[spin-polarised G0W0@r²SCAN (with PBEsol+U's spin-orbit coupling added)] monoclinic MnFeO3 (space group Cc), start: r²SCAN: QP gap E_g (G0W0/r2SCAN, with spin-orbit interaction) = 1.38 eV, CBM exchange splitting Δ_ex (G₀W₀/r²SCAN + SOC) = 0.00 eV, E(lowest empty d) − E_CBM (G₀W₀/r²SCAN + SOC) = 0.00 eV
[spin-polarised G0W0@r²SCAN (with PBEsol+U's spin-orbit coupling added)] rhombohedral LaCuO3 (space group R-3c), start: r²SCAN: QP gap E_g (G0W0/r2SCAN, with spin-orbit interaction) = 1.13 eV, CBM exchange splitting Δ_ex (G₀W₀/r²SCAN + SOC) = 0.00 eV, E(lowest empty d) − E_CBM (G₀W₀/r²SCAN + SOC) = 0.00 eV
[spin-polarised G0W0@r²SCAN (with PBEsol+U's spin-orbit coupling added)] tetragonal CdMnO2 (space group P4/mmm), start: r²SCAN: QP gap E_g (G0W0/r2SCAN, with spin-orbit interaction) = 1.55 eV, CBM exchange splitting Δ_ex (G₀W₀/r²SCAN + SOC) = 0.00 eV, E(lowest empty d) − E_CBM (G₀W₀/r²SCAN + SOC) = 3.37 eV
[spin-polarised G0W0@r²SCAN (with PBE+U's spin-orbit coupling added)] monoclinic NaNiO2, start: r²SCAN: QP gap E_g (G0W0/r2SCAN, with spin-orbit interaction) = 1.13 eV, CBM exchange splitting Δ_ex (G₀W₀/r²SCAN + SOC) = 0.00 eV, E(lowest empty d) − E_CBM (G₀W₀/r²SCAN + SOC) = 0.00 eV
[spin-polarised G0W0@r²SCAN (with PBE+U's spin-orbit coupling added)] rhombohedral AgMnF3 (space group R-3c), start: r²SCAN: QP gap E_g (G0W0/r2SCAN, with spin-orbit interaction) = 3.40 eV, CBM exchange splitting Δ_ex (G₀W₀/r²SCAN + SOC) = 0.00 eV
[spin-polarised G0W0@r²SCAN (with PBEsol+U's spin-orbit coupling added)] delafossite AgCrO2, start: r²SCAN: QP gap E_g (G0W0/r2SCAN, with spin-orbit interaction) = 2.38 eV, CBM exchange splitting Δ_ex (G₀W₀/r²SCAN + SOC) = 0.00 eV, E(lowest empty d) − E_CBM (G₀W₀/r²SCAN + SOC) = 0.00 eV